DFT results

crystal, space group, case, theory, remark, surface formation energy [J/m²], lab value
α-PbF2, Pnma, "(001) surface, 3.9 Å film", CHGNet 0.3.0 (machine-learned potential), -, 0.14, -
(0 1 0)-oriented orthorhombic GaAl₂As₃ surface, Imm2, 18.3-Å-thick slab, MACE-MPA-0 (machine-learned potential), -, 0.66, -
(0 0 1)-oriented β-FeP₄ surface, C2/c, 19.2-Å-thick slab, DFT-LDA, doubtful: it includes the strain energy of another functional's geometry, 1.14, -
(101̄1)-oriented trigonal TiO₂ surface, P3₁21, 3.9-Å-thick slab, rigid-ion Morse (force field), -, 1.07, "TiO2 (rutile, P42/mnm): mean surface energy = 2.2 J/m² (calorimetry)"